Computed values

monoclinic (P21/c) HfO$_2$ where Y occupies 6.25% of the cation sites and F occupies 3.12% of the anion sites, unstressed, disorder represented by a single Hf$_{30}$Y$_2$O$_{62}$F$_2$ quasirandom cell / r2SCAN+rVV10 / effective coordination number around F 2.9 / mean F bond length 2.182 Å